Calculated properties

| crystal | space group | case | functional | result |
|---|---|---|---|---|
| LiZn₂GaO₄ | Pc, No. 7 | - | r²SCAN | total magnetic moment per atom 0.00 μ_B/atom |
| diamond NV⁻ colour centre with silicon in two cap positions | - | - | r²SCAN with broken-symmetry determinants | singlet-minus-triplet energy difference 0.15 eV |
| antiperovskite Mn₃RhN | Pm3̄m, No. 221 | - | r²SCAN | total magnetic moment per atom 0.00 μ_B/atom |
| Pt₂Ga | Fm3̄m, No. 225 | - | GGA-PBE | total magnetic moment per atom 0.00 μ_B/atom |
| ZrTa₆B₁₄ | P6/m, No. 175 | compare: mixture | RPBE | V_0 (RPBE) 9.49 Å³ per atom; RPBE formation energy -0.690 eV per atom |
| SmPdAu₂ | Pmn2₁, No. 31 | - | r²SCAN | V/N 19.5 Å³ per atom |
| Al on Al(100) at −2% strain, at 285 K and 0.5 ML/s | - | - | PBE barriers and bonds in kinetic Monte Carlo | common logarithm of the number of islands per square centimeter 13.01; relative exposed seed area (1 ML deposited) 9.10 % |
| Ba3PdO | R-3c | - | r²SCAN+rVV10 | density 6.05 g/cc; energy relative to the most stable decomposition products 53 meV per atom; cohesive energy 4.12 eV per atom; DOS at the Fermi level 0.70 per eV per atom |